Computed values

Ga3 La2 Pd4 Si1 in C222, neutral Si-on-Ga antisite defect (4-fold site), 30-atom cell, μ_i = μ_i(pure element) by r²SCAN+rVV10 → ΔE_f -0.09 eV